Simulation summary

formula	space group	case	experiment	theory	remark	result
further H atom added to Mo(321) with an existing H coverage of 10.8 atoms nm⁻²	-	slab cell with a surface area of 1.11 nm²	-	rev-vdW-DF2	this method missed its lab check on clean surfaces	E_form (ref. H₂(g)) -0.39 eV; change in adsorbate binding energy from the clean surface (positive = weakened, negative = strengthened) 0.38 eV
cubic GaAs	-	beryllium incorporated on the gallium sublattice (Be_Ga)	GaAs (F-43m): defect level above the valence band 0.028 eV (for Be, shallow acceptor), defect level above the valence band 0.03 eV (for Be, simple acceptor)	DD-RSH-CAM + a hydrogenic model with r²SCAN's band mass	spin-orbit coupling matters here, and is left out; this method missed its lab check	charge-state transition level (0/-1) referenced to the VBM 0.03 eV; charge-state transition level (0/-1) under the CBM 1.54 eV
NO* → N* + O* on Al/Sc-terminated Al₃Sc(111)	-	-	-	optB88-vdW//rev-vdW-DF2	the same calculation in rev-vdW-DF2 missed its lab check	E_a from the adsorbed reactant 0.15 eV
reactant complex of the gas-phase oxidative addition Ir(MeCp) + H2O → IrH(MeCp)(OH)	-	on the triplet surface	-	PW6B95-D3(BJ)//ωB97X-D3(BJ)	not checked against measurements; strong spin-orbit coupling is left out	relative enthalpy at 298 K (vs. separated reactants) -83.2 kJ mol⁻¹
InP	F4̄3m	Be_In substitutional defect at a 30° Shockley partial with In core, Burgers vector 1/6⟨112⟩, line along ⟨110⟩, glide plane (111), core structure: glide set, with its core atoms paired along the line, one defect per 16.7 Å of line	-	r²SCAN	this method missed its lab check in Si; includes the potential of a charged line, which depends on the cell	dislocation binding energy (positive = attractive), E_F at 65% of the gap above the VBM, charge +1 at the core and -1 in the bulk 0.73 eV; binding energy to the dislocation in charge state -1 (positive = attractive) 0.01 eV
bare (0001)-oriented Ru	-	band of the antisymmetric deformation of CH3 bonded to O (2 modes per cell) at the reacting site before the step OMe* + H* → MeOH (earlier: MeOH dissociates at a bond to H), 1.0 nm² per periodic cell	-	GGA-PBEsol	such values missed their lab check in r2SCAN+rVV10	harmonic freq. (intensity-weighted avg.) 1399 cm-1
antipolar orthorhombic (Pbca) HfO2 with Sr on 3.12% of the cation sites and compensating vacancies on 1.56% of the O sites	-	clamped to the polar phase's (001) plane at +3% biaxial strain, in its own lowest orientation, one quasi-random Hf31SrO63 cell	-	r²SCAN	not checked against measurements	shortest lattice parameter of the pseudocubic cell 4.907 Å; length of the middle pseudocubic axis 5.186 Å; longest pseudocubic axis 5.417 Å
AlN	P6₃mc	ordered alloy formed by replacing 1 out of every 8 Al atoms with Fe, hexagonal wurtzite, P3m1-symmetric Al₇FeN₈ cell with no net charge, shear deformation in the (101̄0)[1̄21̄0] system, otherwise stress-free	-	r²SCAN	-	normal strain ε_n across the shear plane at γ = 1.4% 0.0 %; normal strain ε_n across the shear plane at γ = 3.5% 0.1 %; normal strain ε_n across the shear plane at γ = 7% 0.4 %; normal strain ε_n across the shear plane at γ = 10.5% 0.9 %; normal strain ε_n across the shear plane at γ = 14% 1.5 %; normal strain ε_n across the shear plane at γ = 17.5% 2.2 %